Calculated properties

α-Al2O3 (R-3c), Nb on Al's site | r2SCAN (remark: the spin is unsure) | local magnetic moment on the Nb atom in charge state -1, within its PAW sphere: 2.16 μ_B